{"compound": "(101)-oriented La6TiRu2N9 surface", "space_group": "Immm, #71", "method": "DFT (r2SCAN)", "surface energy [J/m^2]": 1.29}
{"compound": "(001)-oriented Hg3FeO6 surface", "space_group": "P-1, #2", "method": "DFT (r2SCAN)", "surface energy [J/m^2]": 0.19}